Simulation summary

harmonic transition-state theory on optB88-vdW//rev-vdW-DF2 predicts that the reaction cyclo[CH(SiI2)CHCHCHCH]* → (Cp)* + SiI2* on Si/Ti-terminated Ti5Si3(0001) (remark: the same calculation in rev-vdW-DF2 missed its lab check on barriers; the program warned about an electronic state) has a log10(k_rev/s⁻¹) at 300 °C, per site at unit coverages of -8.0.
harmonic transition-state theory on rev-vdW-DF2 predicts that the reaction AlH(CH3)2* → Al(CH3)2* + H* on Al-terminated θ-CuAl2(001) precovered with 2.2 dmap per nm² (1.83 nm² cell, dmap: 1-dimethylamino-2-propoxide) (remark: this method missed its lab check on clean surfaces' barriers; the surface itself rearranges) has a log10(k_rev/s⁻¹) at 300 °C, per site at unit coverages of 10.2 and a log10 of the reactive sticking probability at 300 °C, assuming no blocking by the layer of 0.0.
harmonic transition-state theory on optB88-vdW//rev-vdW-DF2 gives the reaction Al(CH3)3* → Al(CH3)2* + CH3* on Al-terminated RuAl(100) precovered with 1.9 PF3 per nm² (1.07 nm² cell) (remark: the same calculation in rev-vdW-DF2 missed its lab check on clean surfaces' barriers) a log10(k_rev/s⁻¹) at 300 °C, per site at unit coverages of 8.8 and a log10 of the reactive sticking probability at 300 °C, assuming no blocking by the layer of 0.0.
harmonic transition-state theory on RPBE//rev-vdW-DF2 gives the HCOOH* → HCO* + OH* step on acac-precovered Ru(0001) (2.5 acac nm⁻²) (1.59 nm² cell, acac: acetylacetonate) (remark: an adsorbed state may be short-lived) a log10(k_rev/s⁻¹) at 300 °C, per site at unit coverages of 5.2.
harmonic transition-state theory on optB88-vdW//rev-vdW-DF2 predicts that SiH4* + Cl* → SiH3* + HCl* at the Si-terminated (111) facet of NiSi2 with 9.5 Cl per nm² already preadsorbed (simulation cell of 1.15 nm² in the surface plane) (remark: the same calculation in rev-vdW-DF2 missed its lab check on clean surfaces' barriers; the surface itself rearranges; the layer rearranges into a higher form than its reference, and a lower one may exist; the barrier may be too high, as the path starts above the reactants' lowest state) has a log10(k_rev/s⁻¹) at 300 °C, per site at unit coverages of -9.3.
harmonic transition-state theory on optB88-vdW//rev-vdW-DF2 predicts that SiH3OCH(CH3)2* dissociation to SiH2OCH(CH3)2* and H* on C54-phase TiSi2(131) with mixed Si/Ti termination (indexed with a < b < c) (remark: the same calculation in rev-vdW-DF2 missed its lab check on barriers) has a log10(k_rev/s⁻¹) at 300 °C, per site at unit coverages of 8.5 and a log10 of the reactive sticking coefficient at 300 °C of 0.0.
harmonic transition-state theory on optB88-vdW//rev-vdW-DF2 gives the reaction Cu(CH3)* + H* → Cu* + CH4* on Al/Cu-terminated η2-CuAl(001) (axes b < c < a) (remark: the same calculation in rev-vdW-DF2 missed its lab check on barriers) a log10(k_rev/s⁻¹) at 300 °C, per site at unit coverages of 2.7.
harmonic transition-state theory on RPBE//rev-vdW-DF2 gives dissociation of adsorbed SiH2Cl2 into SiHCl2* and H* on the Ni/Si-terminated (111) surface of NiSi at a Cp precoverage of 1.9 nm⁻² (simulation cell of 1.54 nm² in the surface plane) (remark: getting through the layer probably has a higher barrier; no saddle, as the path falls straight to the products) a log10(k_rev/s⁻¹) at 300 °C, per site at unit coverages of 0.5 and a log10 of the reactive sticking probability at 300 °C, assuming no blocking by the layer of -6.7.